{"formula": "rhombohedral intermetallic Mg4CuAg2", "sg": "R-3m", "xc": "r²SCAN", "mean Bader basin volume (Mg) [Å³]": 7.3, "mean Bader basin volume (Cu) [Å³]": 24.3, "mean Bader basin volume (Ag) [Å³]": 39.6}
{"formula": "triclinic C16H17IN2O3", "sg": "P-1", "xc": "r2SCAN+rVV10", "field gradient Vzz (I) [×10²¹ V/m²]": 112, "field gradient's asymmetry (I)": 0.04, "quadrupole coupling size (I) [MHz]": 1868, "highest NQR line (I) [MHz]": 560}
{"formula": "orthorhombic Ba2SiO4", "sg": "Pnma", "xc": "r²SCAN", "elastic constant (C11) [GPa]": 165, "elastic constant (C12) [GPa]": 56.5, "elastic constant (C13) [GPa]": 54.7, "elastic constant (C22) [GPa]": 128, "elastic constant (C23) [GPa]": 47.1, "elastic constant (C33) [GPa]": 120}
{"formula": "TlInGa2Br8", "sg": "I-4m2", "xc": "r2SCAN+rVV10 shifted to the HSE06 gap", "refractive index at 589 nm (across c)": 2.04, "refractive index at 589 nm (along c)": 2.01}